Formula  Case  Functional  Remark  Result
bilayer of α-In2Se3-type Ga2Te3 (fourfold side down) in AbBcA CaAbC stacking  stacking sequence read from the bottom up, capital letters denote anions  r2SCAN+rVV10  not checked against measurements; rough, as the gap is nearly or fully closed; a layer's own planes slip at some shifts, so it may keep its form only by symmetry  E − E(AbBcA BcCaB) 6.87 meV per unit cell; electrostatic potential offset between vacuum plateaus (top minus bottom) -1216.9 mV; net electron gain of the top layer from the bottom layer -13.13 ×10¹² cm⁻²
bilayer of α-In2Se3-type In2Te3 (fourfold side down) in AbBcA CaAbC stacking  stacking sequence read from the bottom up, capital letters denote anions  rev-vdW-DF2  not checked against measurements; rough, as the gap is nearly or fully closed; a layer's own planes slip at some shifts, so it may keep its form only by symmetry; sensitive to the choice of valence shells  E − E(AbBcA BcCaB) 23.09 meV per unit cell; perpendicular distance between facing atomic planes of neighbouring layers 3.217 Å